bare W(110), reaction Mo(CO)6 → Mo(CO)5* + CO* at a full inhibitor layer of benzenethiol (bound by PhSH → C6H5* + S* + ½ H2; 2.0 per nm²), less one molecule per cell,, 1.48 nm² cell, gas at 10 Pa by transition-state theory on r²SCAN+rVV10 (remark: not checked against measurements; an upper limit; other bonds change too; with estimated vibrations) → log10 of the net turnover frequency in s⁻¹ at 150 °C, neglecting competing reactions 4.2, log10 of the net turnover frequency in s⁻¹ at 250 °C, neglecting competing reactions 4.2, log10 of the net turnover frequency in s⁻¹ at 350 °C, neglecting competing reactions 4.1
Ir(111) surface with a 1/4 ML (2×2) oxygen overlayer in fcc hollow sites, Cl atom (in ClSi; bonded to Si) of reacted SiH3Cl (split into ClSi (on Ir and O), 2 × H (on Ir) and OH (with O from the slab, with no bond to the surface)), coverage 0.98 per nm² by r²SCAN+rVV10 (remark: other products may be lower) → Cl-Si bond distance 2.04 Å, z coordinate relative to the highest non-hydrogen atom of the slab without adsorbate 2.2 Å
GaN(0001), with three Cl for every four top Ga atoms, top Ga atom (originally bonded to 3 N and 2 Cl), 1.05 nm² cell by r²SCAN+rVV10 (remark: the polar slab has an unscreened field) → Bader net atomic charge (NAC) of Ga 1.68 e, shortest gallium–surface bond length 1.95 Å
Ru(0001) (clean surface), reaction RuCpEt(CO)2 → C9H9O2Ru* + H* (by C-H scission; RuCpEt(CO)2 = dicarbonyl(cyclopentadienyl)(ethyl)ruthenium) at a full inhibitor layer of bis(dimethylamino)dimethylsilane (bound by SiMe2(NMe2)2 → SiC6H17N2* + ½ H2; 1.9 per nm²), 1.57 nm² cell, gas at 10 Pa by transition-state theory on rev-vdW-DF2//r²SCAN+rVV10 (remark: not checked against measurements; an unconfirmed saddle; assumes that the H is carried off; the inhibitors move aside, over an unknown barrier; with estimated vibrations) → log10 of the net turnover frequency in s⁻¹ at 150 °C, neglecting competing reactions -9.4, log10 of the net turnover frequency in s⁻¹ at 250 °C, neglecting competing reactions -8.2, log10 of the net turnover frequency in s⁻¹ at 350 °C, neglecting competing reactions -7.3
ZrO₂ in the tetragonal P42/nmc structure with Pb replacing 6.25% of the cations, charge-balanced by vacancies on 3.12% of the O sites, stress-free, one quasi-random Zr30Pb2O62 cell by PBEsol (remark: the same calculation in r2SCAN+rVV10 missed its lab check) → E − E_Pca2_1 9.0 meV per formula unit
single O atom inserted into amorphous Ta₅₀Si₂₀N₃₀, in one cell, at the highest saddle of the easiest endless path, with nearby atoms Ta 1.96, Ta 1.96, Ta 1.97 Å away, without zero-point energy by r²SCAN (remark: not checked against measurements; the glass itself settled at a site, which makes this unsure; for H in metallic glasses such barriers are mostly above the measured ones; a learned potential made the glass) → E_a,diff 2.38 eV
Ni on Mo's site in free-standing monolayer 2H-MoS2 by r²SCAN+rVV10 (remark: such values missed their lab check) → transition level ε(1−/2−) measured from the VBM 2.22 eV, transition level ε(1−/2−) measured down from the CBM -0.45 eV, (-1/-2) charge transition level relative to the vacuum level -3.94 eV
gaseous Pb(OH)⁻, triplet, anion of: hydroxolead by r²SCAN-D4//ωB97X-D3(BJ) (remark: the singlet is spin-contaminated, so the true gap is probably about twice this) → singlet energy relative to the triplet (without ZPE) 0.19 eV
interstitial N at the coincidence interface of Al-terminated θ-CuAl2(001) with Ti(0001), one solute atom per 1.08 nm², matched at 3:15 surface cells, rotated by 15°, Ti strained by 0.1% and -3.6% by RPBE (remark: the same calculation in r2SCAN missed its lab check; an idealized interface, with no sites tried inside the Ti; the partner has distorted; the interface was relaxed in a higher electronic state; the conductor would break within itself first) → Rice-Wang strengthening energy per solute atom (positive = strengthening, negative = embrittling), solute remaining on the Ti surface -0.22 eV
one Ti atom on a free-standing octahedral (1T) PtS₂ monolayer missing one S atom from the upper face and a nearest S atom from the lower face by HSE06+rVV10 on r²SCAN+rVV10 geometries (remark: the same calculation in r2SCAN+rVV10 missed its lab check; the empty opening is metastable; a lower state that displaces an atom of the sheet isn't counted) → adsorption energy at the most stable site, relative to the isolated atom (positive = bound) 5.95 eV
second transition state in the aqueous cleavage of the Si-O bond of Si(CH2Cl)(OH)2-OSiH3 (a cluster model of a low-k film or a silane's monolayer) by water, 3 further explicit waters, in pure water, associative path; at this point: H transfer by ωB97M-V/SMD//B3LYP-D4 → Si-O Wiberg bond order (bond to the leaving group) 0.43, IAO-derived charge of the silicon center 1.77 e, leaving O atom charge (IAO) -0.90 e
amorphous ternary oxide containing indium and zinc in a mole ratio of 1 to 3, O atom (bonded to 2 In and 1 Zn; 3.92 Å from the defect) at an O vacancy (charge +2; the missing O was bonded to 1 In and 3 Zn; nearest metals Zn at 1.7 Å, In at 2.0 Å, Zn at 2.6 Å, Zn at 3.1 Å and Zn at 3.2 Å) by r²SCAN (remark: not checked against measurements; a learned potential made the glass; without the cell's charged background, about 0.2 eV higher per unit of positive charge; with the core hole its sign may differ) → initial-state O 1s core-level shift (CLS) from the mean O binding energy in the defect-free film -0.30 eV, initial-state ΔBE(O 1s) vs. the same atom without the defect 0.01 eV